First-principles data

ZnHfF6 [Fm-3m]
functional: PET-MAD-S 1.6 (machine-learned potential)
lowest optical phonon at the zone centre (negative if imaginary): -35.14 cm⁻¹

AuMgRbSe$_2$ [Cmme, #67]
functional: PBEsol
lowest optical phonon at the zone centre (negative if imaginary): 27.88 cm⁻¹
mean electronic relative permittivity: 5.432
long-wavelength refractive index (mean over directions): 2.331

BaLaO [P4/nmm, #129]
functional: PBEsol
remark: doubtful: it relaxed to a cell whose proportions differ from the given one's by over 8%
lowest optical phonon at the zone centre (negative if imaginary): 21.05 cm⁻¹

Ta4Cr3 [P6/mmm]
functional: HSE06
lowest optical phonon at the zone centre (negative if imaginary): 107.2 cm⁻¹

Cr$_4$Pd [Fmmm, #69]
functional: PET-OMat-S (machine-learned potential)
lowest optical phonon at the zone centre (negative if imaginary): -95.59 cm⁻¹

infinite-layer CuO$_2$Sr [P4/mmm, #123]
functional: PET-OMAD-S (machine-learned potential)
lowest optical phonon at the zone centre (negative if imaginary): 141.9 cm⁻¹

Ga$_3$Ge$_2$Mg$_3$Pt [P$\bar{6}$2m, #189]
functional: PET-OMAD-S (machine-learned potential)
lowest optical phonon at the zone centre (negative if imaginary): 86.58 cm⁻¹

K2PtCl6-type H$_6$K$_2$Si
functional: PET-OMAD-S (machine-learned potential)
lowest optical phonon at the zone centre (negative if imaginary): 128.3 cm⁻¹